formula, space group, case, functional, remark, result
trigonal TiTaNbC3, #156, "neutral V_Ti defect, 24-atom cell, from the pure elements", revPBE, doubtful: it includes the strain energy of another functional's geometry, ΔEf 6.27 eV
tetragonal ScAg2, #139, "(100) facet, 7.1 Å film", DFT (PBE), -, γ_surf 1.36 J/m2